Computed values

Compound  Symmetry  Method  Remark  net magnetic moment μ [μB/atom]
wurtzite indium arsenide  P6_3mc, hexagonal  r2SCANh  -  0.00
Zn2Pt9Sb  P4/mmm, tetragonal  r²SCAN  -  0.00
Pt10Zr7  Cmce, orthorhombic  r²SCAN  -  0.00
rhombohedral Sb2Te3  R-3m  r2SCAN+U+rVV10  -  0.00
RhHfSi  Pnma, orthorhombic  r²SCAN  -  0.00
SnLa3Te2  C2/c, monoclinic  r2SCAN+rVV10  -  0.00
struvite-type TlMgAsO4·6H2O  -  r2SCAN+rVV10  -  0.00
Lu11Y12PdO48  Cm, monoclinic  r²SCAN  the magnetic order is undecided  0.04
NaTl-type ZnLi  Fd-3m, cubic  r²SCAN  -  0.00
Be8Ag16Si8Te31Se  P1, triclinic  HSEsol  -  0.00
Fe2MgCu3O8  R-3m, rhombohedral  r2SCAN+U  -  0.36
In12Pt7La2  P-6, hexagonal  r2SCAN+rVV10  -  0.00
Au4KCs12  Im-3, cubic  r²SCAN  -  0.00
GeSb2Se4  R-3m, rhombohedral  r2SCAN+rVV10  -  0.00
ZnMg2O3  Cmc2_1, orthorhombic  HSE  -  0.00
Ti3Ba3O8  C2/m, monoclinic  HSE  -  0.00
Mg2P2Se6  R-3  HSE06+D3  -  0.00
FeZn3Hg8Te12  P1, triclinic  r2SCANh  -  0.00
ordered Cd0.2Zn0.8O  I-4, tetragonal  HSE06+D3  -  0.00
SnTiO4  I4_1md, tetragonal  HSE  -  0.00
Pt5GeP  P4/mmm, tetragonal  r²SCAN  -  0.00
SnS2 (tin disulfide)  Fd-3m, cubic  r²SCAN  -  0.00
Al31NiO48  P1, triclinic  r²SCAN  -  0.01
eta-carbide-type Co3Mo3N  -  GGA-PBEsol  the magnetic order is undecided  0.26
AgLa2Si3  Fmmm, orthorhombic  r²SCAN  -  0.00
Be15CuO16  Cm, monoclinic  r²SCAN  the magnetic order is undecided  0.03
β′-RuTa  -  r²SCAN  -  0.00
CoZr6Cl15  Im-3m  r2SCAN+rVV10  -  0.00
Cu2GeTeS2  Cc, monoclinic  HSE  -  0.00
Rb2MnO4  Pnma  r²SCAN  the magnetic order is undecided  0.14
BiSmO4  C2/c, monoclinic  r2SCAN+rVV10  4f moments left out  0.00
Bi2OF4  C2/c, monoclinic  r²SCAN  -  0.00